Simulation summary

Q: What does HSE12 give for YTiB4 (space group P6/mmm, hexagonal) (cell parameters taken from YZrB4)?
A: The computed VBM–CBM gap is 0.0 eV.

Q: What does evGW@r²SCAN give for La2NbAsO8 (space group I-4m2, tetragonal)?
A: The computed VBM–CBM gap is 7.7 eV.

Task: estimate the HSE06 result for Ba3MgAg2 (space group P4/mmm, tetragonal).
Answer: atomic volume 38 Å³/atom

Q: What does HSE12s give for K2NaLiSSe (space group Pmm2, orthorhombic) (-0.5% biaxial strain parallel to (100))?
A: The computed VBM–CBM gap is 3.5 eV.

Task: estimate the rVV10 result for CuAlCOCl4 (space group P-1, triclinic) ([100] axis strained uniaxially by -1%).
Answer: E_strained − E_unstrained 0.142 meV/atom and σ_uniaxial (tensile > 0) -0.211 GPa

Q: What does HSE06 give for MoSSe (space group Pnma)?
A: The formation energy per atom is -0.4 eV/atom.

Q: What does HSE06 give for MnNi2 (space group Fd-3m) (remark: not the ground state)?
A: The computed VBM–CBM gap is 0.0 eV.

Task: estimate the PBEsol result for calcium hexafluorotitanate (space group Fm-3m, cubic) ([110] axis strained uniaxially by -1%).
Answer: lowest zone-center optical phonon frequency (negative if imaginary) 11.13 cm⁻¹, average high-frequency dielectric constant 2.155 and directionally averaged long-wavelength refractive index 1.468

Task: estimate the HSE06 result for MgCdSeTe (space group R3m, rhombohedral) (under an applied pressure of 4 GPa).
Answer: computed lowest direct bandgap 1.957 eV

Task: estimate the GFN1-xTB (tight binding) result for GeSi2 (space group Imma, orthorhombic) ([010] axis strained uniaxially by -0.5%).
Answer: atomic volume 23 Å³/atom

Q: What does WC give for Ga2AlAs3 (space group P-3m1, trigonal) (cell parameters taken from In2AlAs3)?
A: The computed VBM–CBM gap is 0.0 eV.

Task: estimate the HSE06 result for KCdIrH6 (space group F-43m, cubic).
Answer: computed lowest direct bandgap 4.552 eV